With r2SCAN + one-dimensional multiphonon theory with HSE06 coupling, we obtain for a bismuth–carbon defect pair (Bi(Ge)–C(Ge)) in Ge (spin state with total moment 1 μB for defect charge 0 and 0 μB for defect charge -1) (remark: one charge would lose its carrier to a band; from an extrapolated curve; other routes probably dominate; such values missed their lab check badly, and real capture can be far faster) a hole capture cross section by direct multiphonon emission at 300 K for the defect in charge state -1 of 1.3e-16 cm². With HSE06 ΔSCF on r2SCAN geometries, we obtain for an In atom (neighbours O at 2.05, 2.11, 2.13, 2.18 and 2.23 Å; nearest metal Zn at 3.22 Å; 2.33 Å from the defect) at an O vacancy (charge +2; the missing O was bonded to 3 In and 1 Ga; nearest metals In at 2.2 Å, In at 2.3 Å, In at 2.5 Å, Ga at 2.6 Å and Ga at 3.1 Å) in amorphous 2:1:3 indium-gallium-zinc oxide (remark: not checked against measurements; a learned potential made the glass; without the cell's charged background, about 0.2 eV higher per unit of positive charge) an In 3d core-level binding energy shift relative to the In average in the defect-free film of 0.12 eV. Calculations on an aluminum–fluorine defect pair (Al(Si)–F(i)) in low quartz (SiO2) (spin state with total moment 0 μB for defect charge 0 and 1 μB for defect charge -1) with DFT (r2SCAN) (remark: the same atoms are lower as another defect) yield a generalised configuration coordinate offset ΔQ between the 0 and -1 charge states of 10.00 amu^½ Å and a ΔR_max between charge states 0 and -1 of 1.90 Å. With r2SCAN+rVV10, we obtain for a free-standing (100) film of 6 cation layers cut from polar orthorhombic (Pca21) HfO2 (polar axis c, with 1 NH3 taken up on each face per 25 Å² cell) (remark: not checked against measurements; the bare film is only metastable) an E_ads per NH3 on the clean slab (negative if exothermic) of -1.404 eV. With DFT (r2SCAN), we obtain for an excess sulfur atom in a-Ti35Si22N43 (averaged over structural models, ZPE neglected) (remark: not checked against measurements; the glass itself settled at a saddle, which makes this unsure; for H in metallic glasses such barriers are mostly above the measured ones; a learned potential made the glass) an activation energy for permeation per atom relative to triplet S2 gas of 1.33 eV. Calculations on the band of the bend of CH bonded to two C, Pt and Ru (the highest in wavenumber of 8 such; one mode per cell) at the reacting site after the step Pt(MeCp)Me3 → C9H15Pt* + H* (Pt(MeCp)Me3 dissociates at a C-H bond of the ring's methyl) on pristine Ru(0001) (1.0 nm² per periodic cell) with r2SCAN+rVV10 (remark: such values missed their lab check in r2SCAN+rVV10; the product may have lower forms) yield a harmonic vibrational wavenumber ν̃ of 1399 cm⁻¹. With DFT (r2SCAN), we obtain for an O vacancy near the interface of orthorhombic HfO2(100) on amorphous Al2O3 (1.3 Å into the amorphous Al2O3 from interface 1, at a site bonded to 3 Al) (remark: one site in one model; includes a wider rearrangement of the stack; not converged with the cell's size; a lower structure may be missing; the same calculation in HSE06 missed its lab check) an ε(+2/0) − E_VBM (orthorhombic HfO2) of 3.12 eV. With r2SCAN+rVV10//rev-vdW-DF2, we obtain for adsorbed SiCl3 on Si-terminated Mo3Si(110) carrying 11.8 pre-adsorbed N per nm² (slab cell with a surface area of 1.35 nm²) (remark: the same calculation in rev-vdW-DF2 missed its lab check on clean surfaces; the surface itself rearranges; the layer rearranges into a lower form than its reference; may include a further rebuilding of the surface) a ΔE_f (vs. HCl(g), SiH4(g), H2(g)) of -3.49 eV and a shift in adsorption energy vs. the clean surface (positive if weaker) of 0.26 eV. With hybrid DFT (HSE06), we obtain for a Ge dangling bond (backed by two Si and one Ge) with added NH2 near the interface of SiO2 on relaxed Si0.5Ge0.5(001) (0.9 Å deep in Si0.5Ge0.5, measured from interface 1) (remark: one site in one model; the passivant also bonds to other atoms; its rebonding leaves an atom further out short of a bond) a M_tot (spin) for charge state +2 of 0.00 Bohr magnetons. With rev-vdW-DF2 with HSE06 band edges, we obtain for Cr on Pb's site in Pb2ZrTiO6 [R3m] (on the 3a site with 9 O neighbours at a mean 2.77 Å, with the pure elements as reservoirs) (remark: a lower state may be missing; not checked against measurements) a formation energy for E_F in the middle of the band gap of 0.21 eV and a stable charge state q at midgap E_F of 1 e. With HSE06-D3(BJ)//r2SCAN+rVV10, we obtain for the reaction B(C2H5)3(g) → B(C2H5)2* + C2H5* (dissociative adsorption; B(C2H5)2 goes to the Ga adatom and C2H5 to the Ga rest atom) at an adatom and the nearest rest atom (bare Ga and bare Ga) on clean (2×2)-reconstructed GaN(0001) with gallium adatoms (in-plane supercell area 1.05 nm²) (remark: r2SCAN+rVV10 missed its lab check on barriers) a transition-state energy relative to the adsorbed state of 0.73 eV, an energy of the transition state above the separated reactants of -0.41 eV, an energy barrier of the reverse step of 0.42 eV and a max(E_j − E_i) over all states i and later states j of the reaction path of 0.73 eV. Calculations on an O atom (bonded to 4 In; 3.89 Å from the defect) at an O vacancy (charge +2; the missing O was bonded to 3 In; nearest metals In at 2.2 Å, In at 2.5 Å, In at 3.1 Å, Ga at 3.5 Å and In at 3.5 Å) in amorphous 3:1:1 indium-gallium-zinc oxide with DFT (r2SCAN) (remark: such values missed their lab check; a learned potential made the glass) yield a C_Q (e²qQ/h) of ¹⁷O of -2.50 MHz and an asymmetry parameter of the nuclear quadrupole interaction of 0.64. With LAK with a full core hole on r2SCAN geometries, we obtain for an O atom (neighbours Ga at 1.86 Å (which has 5 O), Ga at 1.88 Å (4 O), Ga at 2.01 Å (4 O); 2.1 Å from the defect) at an O vacancy (charge +2; the missing O was bonded to 3 Ga; nearest metals Ga at 1.9 Å, Ga at 2.2 Å, Ga at 2.9 Å, Ga at 3.0 Å and Ga at 3.2 Å) in Ga2O3 in the amorphous phase (1 eV line broadening, absolute energy scale set by the measured peak of ZnO) (remark: such values missed their lab check; a learned potential made the glass; includes a lasting rearrangement of the glass) an O K-edge absorption onset at a cross section of 0.25 Mb of 532.65 eV, a centre of gravity of the oxygen K-edge X-ray absorption spectrum over 528–548 eV of 538.65 eV, a position of the 1st of 4 absorption peaks at the O K edge of 533.7 eV, an energy of the 2nd of 4 maxima in the oxygen K-edge X-ray absorption spectrum of 538.0 eV, an oxygen K-edge NEXAFS peak position (3rd peak out of 4) of 539.9 eV and an energy of the 4th of 4 peaks in the oxygen K-edge X-ray absorption spectrum of 542.9 eV. Calculations on the antipolar Pbca polymorph of HfO2 containing 6.25% aluminum in its cation sublattice and 3.12% hydrogen in its anion sublattice (fully relaxed, single Hf30Al2O62H2 SQS) with r2SCAN+rVV10 yield an average QTAIM atomic charge of Al of 2.60 e, an average QTAIM atomic charge of Hf of 2.72 e, an average QTAIM atomic charge of H of -0.63 e and an average QTAIM atomic charge of O of -1.38 e. With LC-ωPBE-D3(BJ)/SMD//B3LYP-D4, we obtain for the aqueous cleavage of the Si-O bond of Si(OH)-O at a corner of the cube Si8O12, whose other corners bear H (a cluster model of SiO2) by HF with H3O⁺ (associative mechanism, not the lowest pathway located, 3 additional explicit waters, preformed etchant complex at 1 mol/L) (remark: this method missed its lab check) a Δ‡G at 25 °C (greatest increase from the reactants or any preceding local minimum) of 76.2 kJ/mol. Calculations on a carbon–magnesium defect pair (C(B)–Mg(B)) in BN [#216] (charge -2, atom: Mg with 4 N at 1.81 to 1.85 Å, part of the defect) with PBEsol ΔSCF on r2SCAN geometries (remark: such values missed their lab check, which had only other elements; the frozen core may make Mg's shifts 10 to 20% too large) yield a Mg 2p core-level binding energy shift relative to substitutional Mg on the B site in charge state -1 of -0.29 eV. Calculations on the etch step (*Ge)(*Si)GeCl2 + HCl(g) → (*Ge)GeCl3 + *SiH (HCl breaking the Ge-Si back bond; once the site has reacted with 1 HCl) on Si0.5Ge0.5(100)-(2×1), with one Cl on each dimer atom (at the Ge that starts bonded to Cl at 2.17, Cl at 2.18, Si at 2.41 and Ge at 2.45 Å, whose 2.41 Å bond breaks, 1.22 nm² cell) with RPBE//r2SCAN+rVV10 (remark: not checked against measurements; includes the strain of a crowded layer; one random arrangement of the alloy) yield a binding energy of the reactant to the surface (negative if bound) of 0.07 eV and an energy change on forming the product from the separated reactants of 0.27 eV. With rev-vdW-DF2//r2SCAN+rVV10, we obtain for the reaction Sn (adatom) + Al (top layer) → Sn (top layer) + Al (adatom) (incorporation of an adatom) on clean AlAs(110) surface (A_cell = 1.36 nm²) (remark: not checked against measurements) an incorporation reaction energy, < 0 if favourable of 0.30 eV. With LDA + Landauer transport, we obtain for cobalt at the symmetric [1-10] tilt boundary Σ3 (112) of fcc copper (substitutional at Cu site, 1.6 solute atoms/nm²) (remark: the same calculation in r2SCAN missed its lab check on pure metals' clean boundaries; the solute hardly binds there; the solute's site lies off the boundary plane; the functionals differ widely on the added resistance; what a magnetic solute adds depends strongly on the functional; may not be converged) a Δγ_GB (specific resistance change from the clean GB) of 0.123 fΩ m², a specific resistance (resistance × area) of 0.224 fΩ m², an average reflection probability R of 20.2 % and a Landauer G/A of 0.9006 ×10¹⁵ S/m². Calculations on polar orthorhombic (Pca21) HfO2 with Gd on 6.25% of the cation sites and compensating vacancies on 1.56% of the O sites (clamped to the polar phase's (001) plane at +3% biaxial strain, in its own lowest orientation, one quasi-random Hf30Gd2O63 cell) with DFT (LDA) (remark: not checked against measurements) yield a film energy relative to the polar orthorhombic phase (Pca2_1) film of -24.9 meV per formula unit. With DFT (r2SCAN), we obtain for an O atom (bonded to 3 Ga; 3.09 Å from the defect) at an O vacancy with one H 2.1 Å away (charge -1; as H on metal; the missing O was bonded to 2 In, 1 Ga and 1 Zn; the metals nearest to the vacant site are In at 1.3 Å, In at 2.1 Å, Ga at 2.3 Å, Zn at 2.7 Å and Ga at 3.4 Å) in amorphous InGaZnO4 (cooled at 3 K/ps) (remark: not checked against measurements; a learned potential made the glass; metals trap two of the electrons, and in HSE06 such forms are almost never as stable as charge +1; without the cell's charged background, about 0.2 eV higher per unit of positive charge; with the core hole its sign may differ) an initial-state contribution to the O 1s binding energy shift from the average over O atoms in the defect-free film of 0.47 eV and an initial-state ΔBE(O 1s) vs. the same atom without the defect of 0.35 eV. With PBEsol ΔSCF on r2SCAN+rVV10 geometries, we obtain for a C atom (in C7H19N2Sn; bonded to 3 H and N; one of 4 alike) of the adsorbed product of the step O-H* + Sn(iPr)(NMe2)3 → O-Sn(iPr)(NMe2)2* + HNMe2 on hydroxyl-covered wurtzite-type ZnO(0001) bearing 5.6 bridge-bonded OH groups per square nanometer (adsorbate coverage of 0.92 per nm²) (remark: its lab check passed, but had no case like this; the slab has an unscreened polarization field; the slab's own field lowers the top's lines by roughly 0.2 eV against the substrate's; the product may have lower forms) a binding energy E_b of the carbon 1s level with respect to the vacuum level of the surface without adsorbates (calibrated to one measured line) of 288.84 eV. With B3LYP-D4/C-PCM, we obtain for the intermediate in the aqueous oxidation of the Si-Si bond of Si(NH2)3-SiH3 (a cluster model of silicon-rich nitride) by HO2⁻ (3 further explicit waters, etchant at 1 mol/L, multistep oxidation; at this point: adduct) a silicon–silicon separation along the bond to the leaving group of 2.397 Å, a length of the new Si-O bond of 1.888 Å and a ∠(new ligand–central atom–leaving group) of 81 degrees. With DFT (r2SCAN), we obtain for interstitial Cu at the core of the pure-edge Lomer dislocation with In core atoms in InP [#216] (Burgers vector 1/2⟨110⟩, line along ⟨110⟩, glide plane (001), core structure: 5/7 ring, one defect per 16.7 Å of line) (remark: this method missed its lab check in Si; includes the potential of a charged line, which depends on the cell; the crystal between the cell's cores is strongly sheared) a segregation energy to the dislocation with E_F at VBM + 0.37 eV, sign chosen so that positive means attraction of 0.62 eV and a segregation energy to the dislocation with E_F at VBM + 0.61 eV, sign chosen so that positive means attraction of 0.62 eV. With harmonic transition-state theory on r2SCAN+rVV10//rev-vdW-DF2, we obtain for the reaction OH* → H* + O* on Al/Rh-terminated RhAl(110) precovered with 5.9 Al(CH3) per nm² (slab cell with a surface area of 1.01 nm²) (remark: the same calculation in rev-vdW-DF2 missed its lab check on clean surfaces' barriers; the surface itself rearranges; the layer rearranges into a higher form than its reference, and a lower one may exist; only an estimate, as no saddle converged) a decadic logarithm of the forward rate coefficient in s⁻¹ at 200 °C of -2.8, a decadic logarithm of the forward rate coefficient in s⁻¹ at 300 °C of -0.1 and a decadic logarithm of the forward rate coefficient in s⁻¹ at 400 °C of 1.8. With RPBE//r2SCAN+rVV10, we obtain for the reaction O-H* + AlMe2Cl → O-AlMe2* + HCl (first ligand exchange) on hydroxylated α-Al2O3(0001), with 15.3 bridging OH per nm² (A_cell = 1.37 nm²) (remark: not checked against measurements) an initial-state adsorption energy ΔE_ads (negative if energetically favourable) of -0.65 eV, an energy of reaction ΔE_r (reactants and products both separated) of 0.51 eV, a reaction energy ΔE at the best site sampled, with reactants and products at infinite separation of 0.15 eV, a reaction energy ΔE from non-interacting reactants to adsorbed products, desorption not included of 0.40 eV and a desorption energy of the gaseous byproduct of 0.11 eV. Calculations on an aluminum-on-nitrogen antisite defect (Al(N)) in AlN (spin state with total moment 2 μB for defect charge +2 and 3 μB for defect charge +1) with hybrid DFT (HSE06) (remark: such values missed their lab check) yield a ΔE_rel at q = +2, initial geometry q = +1 of 1.07 eV, a Huang-Rhys parameter for charge state +2, from the relaxed geometry of charge state +1 of 28, a ħω_eff, charge state q = +2, along the +2/+1 configuration coordinate of 33 meV, a ΔE_rel at q = +1, initial geometry q = +2 of 1.34 eV, a Huang-Rhys parameter for charge state +1, from the relaxed geometry of charge state +2 of 41 and a ħω_eff, charge state q = +1, along the +2/+1 configuration coordinate of 29 meV. Calculations on the reaction N-H* + SiH2Me2 → N-SiHMe2* + H2 (first ligand exchange) on β-Si3N4(0001) functionalized with 6.0 NH2 and 6.0 NH per square nanometer (A_cell = 1.50 nm²) with HSE06-D3(BJ)//r2SCAN+rVV10 with a ωB97M-V cluster correction (remark: r2SCAN+rVV10 missed its lab check on barriers) yield a transition-state energy above the adsorbed reactants of 1.59 eV, a ΔE_TS (vs. separated reactants) of 1.20 eV, a transition-state energy relative to the adsorbed products of 2.05 eV and an overall barrier E_b (biggest climb from any state to a downstream state, up to and including desorption) of 1.59 eV. Calculations on the (320) face of Ir [#225] (unreconstructed (110) vicinal) with RPBE on rescaled PBEsol geometries (remark: not checked against measurements) yield a surface formation energy of 2.7 J m-2. Calculations on an O atom (bonded to 1 Ga and 3 Zn; 3.45 Å from the defect) at an O vacancy (charge 0; the missing O was bonded to 4 Zn; nearest metals Zn at 1.6 Å, Zn at 1.8 Å, Zn at 1.8 Å, Zn at 2.9 Å and Zn at 3.1 Å) in amorphous 1:3:6 indium-gallium-zinc oxide with LAK on r2SCAN geometries (remark: such values missed their lab check; a learned potential made the glass) yield a C_Q (e²qQ/h) of ¹⁷O of 3.02 MHz. Calculations on ZrCl4/Si(111)-(2×2) adatom/rest-atom reconstruction (bare) (coverage 0.65 per nm², reacted: split into ZrCl3 (on Si) and Cl (on Si), 1 Zr-Cl bond opened) with RPBE-D3//r2SCAN+rVV10 (remark: the same calculation in r2SCAN+rVV10 missed its lab check; other products may be lower) yield a reaction energy for chemisorption from the gas, with reaction at the surface (negative = exothermic) of -1.46 eV. With LAK on r2SCAN+rVV10 geometries, we obtain for 2H-MoS2 (P63/mmc) with Fe on 4.17% of the Mo sites (7.7×10²⁰ cm⁻³) (bulk layered crystal, periodic array of neutral dopants, at the undoped r2SCAN+rVV10 lattice, site symmetry mm2, no spin-orbit coupling) (remark: not checked against measurements; another form is close in energy, and other methods may prefer it) a theoretical average position of the spin-minority impurity-derived gap band with respect to the valence band top of 0.73 eV, a theoretical minority-spin in-gap impurity band minimum (energy above the VBM) of 0.55 eV, a theoretical in-gap impurity band (IB) upper edge for minority spin (VBM = 0) of 0.82 eV, a band filling of the minority-spin impurity states in the gap of 0.0 %, a proportion of the impurity-induced minority-spin gap states residing on iron of 36 % and an in-gap IB weight on the NN atoms of Fe (minority spin, ↓) of 7 %.